{"compound": "Pa2GeAs3", "space_group": "P-4m2", "method": "r²SCAN", "DOS(EF) [per eV per atom]": 0.53}
{"compound": "GaZr", "space_group": "Cmcm", "method": "r²SCAN", "real relative permittivity (n² − k²) at 633 nm": 1.7, "imaginary permittivity ε″ at 633 nm": 15}
{"compound": "Ti3Pd2Sn3", "space_group": "P-62m", "method": "HSE06", "calculated band gap Eg [eV]": 0.00}
{"compound": "niobium pentachloride (NbCl5)", "space_group": "P21/c", "method": "r2SCAN+rVV10", "bulk elastic modulus [GPa]": 12}
{"compound": "Ba3LiSbO6", "space_group": "R-3c", "method": "HSE06", "calculated band gap Eg [eV]": 4.89}
{"compound": "FrCmSe4", "space_group": "P4/nbm", "method": "HSE06", "calculated smallest direct gap [eV]": 1.93, "calculated E_gap with SO coupling [eV]": 1.33}
{"compound": "Pu3CeBr8", "space_group": "C2/m", "method": "r2SCAN+rVV10", "atomic volume [Å³/atom]": 32.9}
{"compound": "Zn2RhSc6", "space_group": "Immm", "method": "r²SCAN", "formation energy [eV/atom]": -0.39}
{"compound": "InHgS", "space_group": "C2/m", "method": "r2SCAN+rVV10", "effective mass of holes at 4° to the a-axis [m0]": 0.17, "hole effective mass mh* at 4° from the (001) normal [m0]": 0.30, "effective hole mass parallel to b [m0]": 0.65}
{"compound": "Hf3Co4As4", "space_group": "Pm", "method": "r²SCAN", "calculated band gap Eg [eV]": 0.00}
{"compound": "CuSrKI4", "space_group": "P21/m", "method": "r2SCAN+rVV10", "magnitude of the Sr quadrupole coupling constant [MHz]": 30.1, "highest Sr NQR frequency [MHz]": 4.85, "electric field gradient Vzz at Cu [×10²¹ V/m²]": -0.23, "asymmetry parameter of the electric field gradient at Cu": 0.98, "magnitude of the Cu quadrupole coupling constant [MHz]": 1.20, "highest Cu NQR frequency [MHz]": 0.692}
{"compound": "B19 RhMo", "method": "r²SCAN", "remark": "metallic, and in good metals electrons carry most of the heat", "bulk/shear modulus ratio": 2.08, "longitudinal elastic wave velocity (vl) [km/s]": 6.42, "transverse sound velocity [km/s]": 3.48, "Debye sound velocity vD [km/s]": 3.88, "Debye temperature θD [K]": 474, "minimum lattice thermal conductivity κ_min [W m-1 K-1]": 1.3}
{"compound": "Zn11Hf3", "space_group": "Immm", "method": "r²SCAN", "calculated E_gap with SO coupling [eV]": 0.00}
{"compound": "Na6TiBr8", "space_group": "R-3m", "method": "r2SCAN+U+rVV10", "avg. Bader vol. (Na) [Å^3]": 9.4, "avg. Bader vol. (Ti) [Å^3]": 13.1, "avg. Bader vol. (Br) [Å^3]": 41.0}
{"compound": "C7H12ClCuN5O6", "space_group": "P-1", "method": "r2SCAN+rVV10", "on-site magnetic moment m_Cu [μB]": 0.61, "on-site magnetic moment m_Cl [μB]": 0.07}
{"compound": "BiSn3Rh4La2", "space_group": "P-4m2", "method": "r²SCAN", "ε″ (interband, 3 eV)": 9.3, "ε″ (interband, 5 eV)": 8.2}